Computed values

ordered GaAs₀.₂₅P₀.₇₅ (P-43m, cubic), neutral vacant arsenic site (Va(As)), 32-atom supercell by PBE (remark: doubtful) -> total spin moment m_s of the cell 0.329 μB, maximum site-projected spin moment 0.025 μB
ZrO2 (P42/nmc), (100) surface, 8.9 Å film by HSE06@PBE -> calculated E_g (direct) 4.924 eV [measured: ZrO2 (tetragonal, P42/nmc): smallest direct gap = 5.87 eV (film, nanostructure, 5 nm layers in Al2O3 nanolaminate, Al2O3 absorption subtracted, optical transmission and reflection)]
Zr₃MoC₄ (R-3m, rhombohedral) by rev-vdW-DF2 (remark: doubtful: it includes the strain energy of another functional's geometry) -> E_f -0.75 eV per atom
TaVSn₂S₆TeSe (P3m1, trigonal) by rVV10 -> E_f -0.61 eV per atom